Computed values

formula & space group & method & result \\
\hline
Y6CoAs2 & Imm2 & r2SCAN & volume 24.8 Å³ per atom \\
Fe5Pt3 & C2/m & r2SCAN & D(EF) with spin-orbit interaction 0.74 per eV per atom; atomisation energy per atom including spin-orbit effects 5.03 eV/atom \\
La2MgO4 & I4/mmm & r2SCAN & principal EFG component Vzz at the La site -17.3 ×10²¹ V/m²; asymmetry parameter of the electric field gradient at La 0.00; unsigned quadrupole coupling constant (QCC) of La 86.2 MHz; highest NQR transition frequency for La 18.5 MHz; principal EFG component Vzz at the Mg site 3.54 ×10²¹ V/m²; asymmetry parameter of the electric field gradient at Mg 0.00 \\
NaTl3Ga2I6 & C2/m & r²SCAN+rVV10 & volume 37.8 Å³ per atom \\